DFT results

With RPBE on r2SCAN geometries, we obtain for a primary knock-on molybdenum atom in MoS2 (2H, PKA with 6 S neighbours, 150 atoms, T = 0 K, r2SCAN+rVV10 lattice, direction [-1 0.5 0.5 0.29], 24° from the closest bond vector, passing 1.0 Å from the S atom 2.2 Å ahead, one run with E_PKA = 20.6 eV) (remark: not checked against measurements) a maximum potential energy along the trajectory relative to the perfect crystal of 15.34 eV.
Calculations on a primary knock-on nitrogen atom in Si2N2O (single 17.2 eV recoil event, 200-atom sinoite supercell with a > b > c at 0 K, struck atom 3-fold coordinated by Si, momentum along [-0.36 -1 0.1], at 69° to the direction of a bonded atom, initial line of flight passing 0.2 Å from the O atom 4.1 Å ahead) with HSE06 on r2SCAN geometries (remark: not checked against measurements) yield a maximum potential energy along the trajectory relative to the perfect crystal of 16.10 eV.
Calculations on a primary knock-on tellurium atom in Sb2Te3 (tetradymite structure, 6 bonded Sb neighbours, 140-atom simulation cell, 0 K, lattice from r2SCAN+rVV10, PKA velocity along [0.07 -1 0.93 0.13], misaligned 47° from the nearest bond direction, straight-line closest approach 1.9 Å to the Te atom 4.0 Å downstream, single MD trajectory after a 13.1 eV recoil) with r2SCAN molecular dynamics yield a potential energy increase ΔU with respect to the ideal lattice after 7.73 fs of 0.25 eV, a potential energy increase ΔU with respect to the ideal lattice after 10.28 fs of 0.44 eV, a potential energy increase ΔU with respect to the ideal lattice after 15.45 fs of 0.99 eV, a potential energy increase ΔU with respect to the ideal lattice after 23.46 fs of 2.20 eV, a potential energy increase ΔU with respect to the ideal lattice after 35.01 fs of 4.11 eV and a potential energy increase ΔU with respect to the ideal lattice after 51.55 fs of 5.49 eV.